First-principles data

Hf5InRu4 (1 1 0) surface [P4/mmm, no. 123], 9.0 Å thick
functional: GGA-PBEsol
E_surf: 2.2 J m⁻²

AsOY (1 0 0) surface [Imm2, no. 44], 7.8 Å thick
functional: SevenNet-l3i5 (machine-learned potential)
E_surf: 0.8 J m⁻²